At the HSE06+D3 level, Na7AsS2 [Cmcm] shows a total magnetic moment per atom of 0.00 Bohr magnetons per atom.